Computed values

PET-OMat-S (machine-learned potential) predicts that SnGe4STe4 in R3m (remark: without LO-TO splitting) has a top zone-centre optical mode of 226 1/cm.

PBEsol gives the (010) ordered Hf0.5Ti0.5Si2 surface in Amm2 (7.2 Å film) a mean NN distance of 2.487 Å, an extent of the slab's atomic coordinates along the surface normal of 5.947 Å and a smallest interatomic separation of 2.376 Å.

PET-MAD-S 1.6 (machine-learned potential) predicts that Mg6SeSTe4 in C2/m has a θD from elastic constants of 322.8 K.

SevenNet-l3i5 (machine-learned potential) predicts that the (100) surface of GeSi2C2Sn in Imm2 (7.8 Å film) has a surface energy per unit area of 1.27 J/m2.